Simulation summary

## 4H-carborundum, vacancy–sulfur defect pair (Va(Si)–S(C)), most favourable atomic arrangement for each defect charge
HSE06 hybrid DFT results
remark: the spin is unsure; its two charges lie on unlike sites or axes; not checked against measurements
CTL (0/-1) referenced to the valence band edge, cell volume changed hydrostatically by -1.5%: 1.861 eV
CTL (0/-1) referenced to the valence band edge, cell volume changed hydrostatically by +1.5%: 1.847 eV
ε(0/-1) − E_VBM at -2% biaxial (001) strain: 1.699 eV
ε(0/-1) − E_VBM at +2% biaxial (001) strain: 1.865 eV
thermodynamic transition level (0/-1) relative to the valence band maximum, uniaxial stress along [100] giving -1% strain, energetically preferred orientation: 1.749 eV
thermodynamic transition level (0/-1) relative to the valence band maximum, uniaxial stress along [100] giving +1% strain, energetically preferred orientation: 1.820 eV

## hafnon (hafnium orthosilicate), yttrium–yttrium defect pair (Y(Hf)–Y(Hf)), most favourable atomic arrangement for each defect charge
HSE06 hybrid DFT results
remark: the supercell may bias an open shell's anisotropy; not checked against measurements
CTL (0/-1) referenced to the valence band edge, cell volume changed hydrostatically by -1.5%: 0.521 eV
CTL (0/-1) referenced to the valence band edge, cell volume changed hydrostatically by +1.5%: 0.531 eV
ε(0/-1) − E_VBM at -2% biaxial (001) strain: 0.465 eV
ε(0/-1) − E_VBM at +2% biaxial (001) strain: 0.547 eV
thermodynamic transition level (0/-1) relative to the valence band maximum, uniaxial stress along [100] giving -1% strain, energetically preferred orientation: 0.551 eV
thermodynamic transition level (0/-1) relative to the valence band maximum, uniaxial stress along [100] giving +1% strain, energetically preferred orientation: 0.566 eV

## zinc(II) oxide, chromium substitutional on zinc (Cr(Zn)), most favourable atomic arrangement for each defect charge
HSE06 hybrid DFT results
remark: not checked against measurements
CTL (+2/+1) referenced to the valence band edge, cell volume changed hydrostatically by -1.5%: 1.434 eV
CTL (+2/+1) referenced to the valence band edge, cell volume changed hydrostatically by +1.5%: 1.536 eV
ε(+2/+1) − E_VBM at -2% biaxial (001) strain: 1.448 eV
ε(+2/+1) − E_VBM at +2% biaxial (001) strain: 1.531 eV
thermodynamic transition level (+2/+1) relative to the valence band maximum, uniaxial stress along [100] giving -1% strain, energetically preferred orientation: 1.444 eV
thermodynamic transition level (+2/+1) relative to the valence band maximum, uniaxial stress along [100] giving +1% strain, energetically preferred orientation: 1.447 eV

## m-hafnium dioxide, copper–strontium defect pair (Cu(i)–Sr(Hf)), most favourable atomic arrangement for each defect charge
HSE06 hybrid DFT results
remark: the supercell may bias an open shell's anisotropy; not checked against measurements
CTL (+1/0) referenced to the valence band edge, cell volume changed hydrostatically by -1.5%: 1.136 eV
CTL (+1/0) referenced to the valence band edge, cell volume changed hydrostatically by +1.5%: 1.145 eV
ε(+1/0) − E_VBM at -2% biaxial (001) strain: 1.157 eV
ε(+1/0) − E_VBM at +2% biaxial (001) strain: 1.182 eV
thermodynamic transition level ε(+1/0) relative to the valence band maximum, uniaxial stress along [100] giving -1% strain: 1.137 eV
thermodynamic transition level ε(+1/0) relative to the valence band maximum, uniaxial stress along [100] giving +1% strain: 1.134 eV

## diamond-cubic Ge (space group Fd-3m), Al on Ge's site next to N on Ge's site, in its lowest form at each charge
HSE06 hybrid DFT results
CTL (0/-2) referenced to the valence band edge, cell volume changed hydrostatically by -1.5%: 0.528 eV
CTL (0/-2) referenced to the valence band edge, cell volume changed hydrostatically by +1.5%: 0.473 eV
defect level (0/-2) above Ev with +2% biaxial strain in the (001) plane, in the energetically preferred orientation: 0.247 eV
thermodynamic transition level (0/-2) relative to the valence band maximum, uniaxial stress along [110] giving -1% strain, energetically preferred orientation: 0.412 eV
thermodynamic transition level (0/-2) relative to the valence band maximum, uniaxial stress along [110] giving +1% strain, energetically preferred orientation: 0.406 eV

## m-zirconium oxide, titanium–lanthanum defect pair (Ti(Zr)–La(Zr)), most favourable atomic arrangement for each defect charge
HSE06 hybrid DFT results
remark: the supercell may bias an open shell's anisotropy; not checked against measurements
CTL (-1/-2) referenced to the valence band edge, cell volume changed hydrostatically by -1.5%: 4.184 eV
CTL (-1/-2) referenced to the valence band edge, cell volume changed hydrostatically by +1.5%: 4.098 eV
ε(-1/-2) − E_VBM at -2% biaxial (001) strain: 4.407 eV
ε(-1/-2) − E_VBM at +2% biaxial (001) strain: 3.922 eV
thermodynamic transition level ε(-1/-2) relative to the valence band maximum, uniaxial stress along [100] giving -1% strain: 4.184 eV
thermodynamic transition level ε(-1/-2) relative to the valence band maximum, uniaxial stress along [100] giving +1% strain: 4.090 eV

## gallium(III) nitride, magnesium–lithium defect pair (Mg(Ga)–Li(Ga)), most favourable atomic arrangement for each defect charge
HSE06 hybrid DFT results
remark: the pair may not be bound; not checked against measurements
CTL (-2/-3) referenced to the valence band edge, cell volume changed hydrostatically by -1.5%: 1.995 eV
CTL (-2/-3) referenced to the valence band edge, cell volume changed hydrostatically by +1.5%: 1.984 eV
ε(-2/-3) − E_VBM at -2% biaxial (001) strain: 1.873 eV
ε(-2/-3) − E_VBM at +2% biaxial (001) strain: 1.929 eV
thermodynamic transition level (-2/-3) relative to the valence band maximum, uniaxial stress along [100] giving -1% strain, energetically preferred orientation: 1.934 eV
thermodynamic transition level (-2/-3) relative to the valence band maximum, uniaxial stress along [100] giving +1% strain, energetically preferred orientation: 1.968 eV

## hafnium zirconate (space group Pc, No. 7), titanium–aluminum defect pair (Ti(Hf)–Al(Hf)), ordered alloy, ground-state structure in each charge state
HSE06 hybrid DFT results
remark: the supercell may bias an open shell's anisotropy; its two charges lie on unlike sites or axes; not checked against measurements
CTL (-1/-2) referenced to the valence band edge, cell volume changed hydrostatically by -1.5%: 4.042 eV
CTL (-1/-2) referenced to the valence band edge, cell volume changed hydrostatically by +1.5%: 3.867 eV
ε(-1/-2) − E_VBM at -2% biaxial (001) strain: 4.096 eV
ε(-1/-2) − E_VBM at +2% biaxial (001) strain: 3.885 eV
thermodynamic transition level ε(-1/-2) relative to the valence band maximum, uniaxial stress along [100] giving -1% strain: 3.928 eV
thermodynamic transition level ε(-1/-2) relative to the valence band maximum, uniaxial stress along [100] giving +1% strain: 3.968 eV

## α-aluminium oxide (space group R-3c, No. 167), vacancy–chlorine defect pair (Va(Al)–Cl(O)), most favourable atomic arrangement for each defect charge
HSE06 hybrid DFT results
remark: the supercell may bias an open shell's anisotropy; not checked against measurements
CTL (-1/-2) referenced to the valence band edge, cell volume changed hydrostatically by -1.5%: 2.109 eV
CTL (-1/-2) referenced to the valence band edge, cell volume changed hydrostatically by +1.5%: 2.041 eV
ε(-1/-2) − E_VBM at -2% biaxial (001) strain: 2.151 eV
ε(-1/-2) − E_VBM at +2% biaxial (001) strain: 1.812 eV
thermodynamic transition level (-1/-2) relative to the valence band maximum, uniaxial stress along [100] giving -1% strain, energetically preferred orientation: 2.075 eV
thermodynamic transition level (-1/-2) relative to the valence band maximum, uniaxial stress along [100] giving +1% strain, energetically preferred orientation: 2.048 eV

## magnesia, titanium–scandium defect pair (Ti(Mg)–Sc(Mg)), most favourable atomic arrangement for each defect charge
HSE06 hybrid DFT results
remark: the supercell may bias an open shell's anisotropy; not checked against measurements
CTL (+1/0) referenced to the valence band edge, cell volume changed hydrostatically by -1.5%: 5.692 eV
CTL (+1/0) referenced to the valence band edge, cell volume changed hydrostatically by +1.5%: 5.656 eV
defect level (+1/0) above Ev with -2% biaxial strain in the (001) plane, in the energetically preferred orientation: 5.633 eV
defect level (+1/0) above Ev with +2% biaxial strain in the (001) plane, in the energetically preferred orientation: 5.620 eV
thermodynamic transition level (+1/0) relative to the valence band maximum, uniaxial stress along [110] giving -1% strain, energetically preferred orientation: 5.629 eV
thermodynamic transition level (+1/0) relative to the valence band maximum, uniaxial stress along [110] giving +1% strain, energetically preferred orientation: 5.613 eV

## zinc-blende ZnS, vanadium substitutional on zinc, most favourable atomic arrangement for each defect charge
HSE06 hybrid DFT results
remark: not checked against measurements
CTL (+1/0) referenced to the valence band edge, cell volume changed hydrostatically by -1.5%: 1.785 eV
CTL (+1/0) referenced to the valence band edge, cell volume changed hydrostatically by +1.5%: 1.787 eV
defect level (+1/0) above Ev with -2% biaxial strain in the (001) plane, in the energetically preferred orientation: 1.709 eV
defect level (+1/0) above Ev with +2% biaxial strain in the (001) plane, in the energetically preferred orientation: 1.658 eV
thermodynamic transition level (+1/0) relative to the valence band maximum, uniaxial stress along [110] giving -1% strain, energetically preferred orientation: 1.735 eV
thermodynamic transition level (+1/0) relative to the valence band maximum, uniaxial stress along [110] giving +1% strain, energetically preferred orientation: 1.741 eV

## gallium(III) phosphide, vacancy–magnesium defect pair (Va(P)–Mg(Ga)), most favourable atomic arrangement for each defect charge
HSE06 hybrid DFT results
remark: not checked against measurements
CTL (0/-1) referenced to the valence band edge, cell volume changed hydrostatically by -1.5%: 1.424 eV
CTL (0/-1) referenced to the valence band edge, cell volume changed hydrostatically by +1.5%: 1.514 eV
defect level (0/-1) above Ev with -2% biaxial strain in the (001) plane, in the energetically preferred orientation: 1.190 eV
defect level (0/-1) above Ev with +2% biaxial strain in the (001) plane, in the energetically preferred orientation: 1.348 eV
thermodynamic transition level (0/-1) relative to the valence band maximum, uniaxial stress along [110] giving -1% strain, energetically preferred orientation: 1.360 eV
thermodynamic transition level (0/-1) relative to the valence band maximum, uniaxial stress along [110] giving +1% strain, energetically preferred orientation: 1.425 eV

## β-gallia, vacancy–zirconium defect pair (Va(Ga)–Zr(Ga)), most favourable atomic arrangement for each defect charge
HSE06 hybrid DFT results
remark: the supercell may bias an open shell's anisotropy; its two charges lie on unlike sites or axes; not checked against measurements
CTL (0/-2) referenced to the valence band edge, cell volume changed hydrostatically by -1.5%: 1.878 eV
CTL (0/-2) referenced to the valence band edge, cell volume changed hydrostatically by +1.5%: 1.798 eV
ε(0/-2) − E_VBM at -2% biaxial (001) strain: 1.838 eV
ε(0/-2) − E_VBM at +2% biaxial (001) strain: 1.668 eV
thermodynamic transition level ε(0/-2) relative to the valence band maximum, uniaxial stress along [100] giving -1% strain: 1.864 eV
thermodynamic transition level ε(0/-2) relative to the valence band maximum, uniaxial stress along [100] giving +1% strain: 1.802 eV